Simulation summary

| crystal | space group | system | functional | remark | result |
|---|---|---|---|---|---|
| AlGa$_{2}$Ni$_{3}$ | P4/mmm, No. 123 | - | v2-sregTM | - | density of states N(E) averaged over approximately E$_{F}$ ± 0.2 eV 0.432 states/eV per atom |
| La$_{5}$BaSb$_{6}$ | C2/m, No. 12 | (010) slab, 20.8 Å thin film | BEEF-vdW | doubtful: the cells may differ in a second way, such as a distortion that only some of them made, so their differences needn't come from the stated change | density of states N(E) averaged over approximately E$_{F}$ ± 0.2 eV 0.297 states/eV per atom |
| MnFe4Ni | Amm2 | - | DFT (LDA) | - | density of states N(E) averaged over approximately E$_{F}$ ± 0.2 eV 1.519 states/eV per atom; electron spin polarization in an energy window around E$_{F}$ 1.73 %; largest on-site spin moment 2.368 Bohr magnetons |
| Pd$_{2}$BaP$_{4}$ | I4/mmm, No. 139 | (100) slab, 13.6 Å thin film | DFT-PBEsol | - | density of states N(E) averaged over approximately E$_{F}$ ± 0.2 eV 0.202 states/eV per atom |